Calculated properties

Task: estimate the r2SCAN+U result for Sr2PbO4-type Mn2GeO4 (evaluated at temperature T = 600 K).
Answer: κL ∥ a (within one 100 nm grain) 3.2 W m-1 K-1, lattice thermal conductivity κL of an individual 100 nm crystallite along the b axis 3.0 W m-1 K-1 and κL along c in a single 100 nm grain 5.2 W m-1 K-1